Within r2SCAN shifted to the HSE06 gap, rhombohedral Ca3Gd4O9 in #146 is found to have a n_⊥c (λ = 589 nm) of 1.93 and a refractive index along the c axis at 589 nm of 1.92.
orthorhombic C14H22N2Sn in #63 was studied in r2SCAN+rVV10 shifted to the HSE06 gap, where its a-axis refractive index at 589 nm equals 1.72, its refractive index along the b axis at 589 nm equals 2.16 and its refractive index along the c axis at 589 nm equals 1.88.
triclinic C9H21Cl2N3OPt in #2 was studied in r2SCAN+rVV10 shifted to the HSE06 gap, where its n at 589 nm along the indicatrix axis 30° from the crystallographic c axis equals 1.66, its RI at 589 nm (vibration direction 35° from b) equals 1.71 and its refractive index at 589 nm for light polarized at 44° to a equals 1.76.
tetragonal SrAcON in #123 was studied in r2SCAN shifted to the HSE06 gap, where its n_⊥c (λ = 589 nm) equals 2.59 and its refractive index along the c axis at 589 nm equals 2.20.
FeC2O4·2H2O in C2/c was studied in r2SCAN+U+rVV10 shifted to the HSE06 gap, where its refractive index at 589 nm for light polarized at 3° to a equals 1.52, its refractive index (589 nm, nearly ⊥ ab plane) equals 1.64 and its refractive index along the b axis at 589 nm equals 1.82.
Bi4FeAl7O18 in P2 was studied in r2SCAN+U shifted to the HSE06 gap, where its refractive index along the b axis at 589 nm equals 2.00, its n at 589 nm along the indicatrix axis 22° from the crystallographic c axis equals 2.02 and its refractive index at 589 nm for light polarized at 22° to a equals 2.02.
Within r2SCAN shifted to the HSE06 gap, Na3Sc2AlSe6 in C2/m is found to have a refractive index along c* at a wavelength of 589 nm of 2.48, a refractive index along the b axis at 589 nm of 2.80 and an a-axis refractive index at 589 nm of 2.80.
triclinic LaAg(SeO4)2 in #2 was studied in r2SCAN shifted to the HSE06 gap, where its refractive index (589 nm, nearly ⊥ ab plane) equals 1.80, its RI at 589 nm (vibration direction 17° from b) equals 1.83 and its refractive index at 589 nm for light polarized at 20° to a equals 1.86.
Within r2SCAN+rVV10 shifted to the HSE06 gap, orthorhombic tin(II) sulfate in #62 is found to have an a-axis refractive index at 589 nm of 1.90, a refractive index along the b axis at 589 nm of 1.91 and a refractive index along the c axis at 589 nm of 1.88.
Within r2SCAN+rVV10 shifted to the HSE06 gap, orthorhombic NaTlO in #59 is found to have an a-axis refractive index at 589 nm of 3.53, a refractive index along the b axis at 589 nm of 4.12 and a refractive index along the c axis at 589 nm of 2.97.
monoclinic CaGa2MoO6 in #15 was studied in r2SCAN+U shifted to the HSE06 gap, where its refractive index at 589 nm for light polarized at 24° to a equals 1.99, its refractive index along the b axis at 589 nm equals 2.01 and its n at 589 nm along the indicatrix axis 33° from the crystallographic c axis equals 2.14.
monoclinic SnTeS4 in #12 was studied in r2SCAN+rVV10 shifted to the HSE06 gap, where its refractive index at 589 nm for light polarized at 22° to a equals 3.71, its n at 589 nm along the indicatrix axis 32° from the crystallographic c axis equals 4.08 and its refractive index along the b axis at 589 nm equals 5.15.